Within AFQMC on cohesion (with the RPA's size correction), alpha-quartz SiO₂ (#154) is found to have an AFQMC atomization energy per atom of 6.47 eV/atom and a ratio of the correlation contribution to the total cohesive energy of 29 %. Experimentally, it has a cohesive energy of 434 kcal/mol (quartz).
Within r²SCAN, Hf₂GeN₄ (#70) is found to have a crystal density of 9.42 g cm⁻³, an energy above the lowest-energy combination of other phases of 110 meV/atom and an atomisation energy per atom of 6.30 eV/atom.
KNaTiF₆ (#19) was studied in r²SCAN, where its V/N equals 15 A^3/atom.
MnAl3Ge (Imm2) was studied in r²SCAN, where its net magnetic moment μ equals 0.0 μ_B/atom.